Simulation summary

[DFT-HSE06] Sn3Ge7Si2 in C2, neutral Sn vacancy (next to 2 Ge and 2 Sn), 36-atom cell, from the pure elements (remark: doubtful: it includes the strain energy of another functional's geometry): formation energy = 1.66 eV
[optPBE-vdW] cubic titanium trialuminide: DOS within ~0.4 eV of EF = 0.562 states/eV per atom
[DFT-r2SCAN] AgGaGeSe4 in I-4, neutral Ga vacancy, 56-atom cell: total spin moment ms of the cell = 1 μB, maximum site-projected spin moment = 0.272 μB
[DFT (LDA)] orthorhombic PbBrI in Pnma, Sb_Pb, sublattice concentration 1/8: total spin moment ms of the cell = 1 μB, maximum site-projected spin moment = 0.316 μB
[DFT-PBEsol] tetragonal Pt2CuZn in I4/mmm: ΔEf = -0.37 eV/atom
[DFT-r2SCAN] CuMoO4-III in P-1, Co substituting for Cu, 1 in 4 (remark: not the ground state): total spin moment ms of the cell = 6 μB, maximum site-projected spin moment = 2.617 μB
[vdW-DF3-opt1] Ti5Ta5W2 in C2/m, neutral W-on-Ta antisite (site 3 of 3), 36-atom cell: DOS within ~0.4 eV of EF = 1.361 states/eV per atom
[vdW-DF3-opt2] MoOI3Cl in Cm: atomic volume = 28.2 Å³ per atom
[r²SCAN+rVV10] monoclinic MnIrCl6 in C2, free-standing 2D crystal, thickness of 2 layers: valence band maximum below the vacuum level = 6.62 eV
[PBEsol+DMFT] tetragonal Fe5CoSi2 in P-4m2, Pt_Co, sublattice concentration 1/4: largest screened d-shell local moment in the paramagnetic phase = 2.409 μB, maximum equal-time d-shell moment = 2.656 μB
[DFT-PBEsol] TaTiPtAl3 in P63mc: optical reflectivity at a wavelength of 589 nm = 54.01 %, real part of the complex refractive index at 589 nm = 3.533, extinction coefficient κ (λ = 589 nm) = 3.190, real part of the complex refractive index at 193 nm = 1.660, extinction coefficient κ (λ = 193 nm) = 2.600
[HSEsol] lithium oxide, (311) surface slab, thickness ≈ 14 Å, Cu substituted for the outermost Li: valence band maximum below the vacuum level = 4.14 eV